r2SCAN meta-GGA gives LiAgCuMg4In2AlS10 (P21) a net magnetization of 0.00 μ_B/atom.

GGA-PBEsol gives Ti3P-type Ta₃Si a net magnetization of 0.00 μ_B/atom.